Simulation summary

α-cristobalite SiO2(101) surface with 4.9 single silanol groups/nm², reaction Ge-O-H* + LaCp3 → Ge-O-La(C5H5)2* + CpH (next cycle's ligand exchange; following O-H* + GeCl4 → O-GeCl3* + HCl and then O-GeCl3* + H2O → O-GeCl2(OH)* + HCl and then O-GeCl2(OH)* + H2O → O-GeCl(OH)2* + HCl and then O-GeCl(OH)2* + H2O → O-Ge(OH)3* + HCl; the grafted Ge is bonded to one O of the surface), 1.63 nm² cell / HSE06-D3(BJ)//r²SCAN+rVV10 / lowest unoccupied level of the slab (after the step, with any gaseous product gone, relative to vacuum) -1.50 eV